First-principles data

## HfNbO3N(100) surface [P21]
DFT-r2SCAN results
ionization potential (semilocal DFT): 7.24 eV
semilocal EA: 4.36 eV